Task: estimate the RPBE result for the (21-31)-twin boundary in A3-structured Zr (remark: the same calculation in r2SCAN missed its lab check; may depend on the cell's size; the boundary is a wide layer).
Answer: specific grain boundary energy 0.603 J/m²

Task: estimate the RPBE result for the (44-81) twin boundary of WC-structured TaN (remark: not checked against measurements; a lower structure may exist).
Answer: specific grain boundary energy 2.281 J/m²